DFT results

UI2F [R3m]
functional: HSE06
computed E_gap: 1.88 eV

LaMgIrSi2 [I-4m2]
functional: HSE06
computed E_gap: 0.00 eV